Calculated properties

crystal	space group	theory	remark	result
Sc5Ga3N8	P2/m, monoclinic	LDA	doubtful: it includes the strain energy of another functional's geometry	energy of formation -1.53 eV/atom
CuPd6Sb2	P-62m, hexagonal	PET-OMat-S (machine-learned potential)	-	volume 16.6 Å³/atom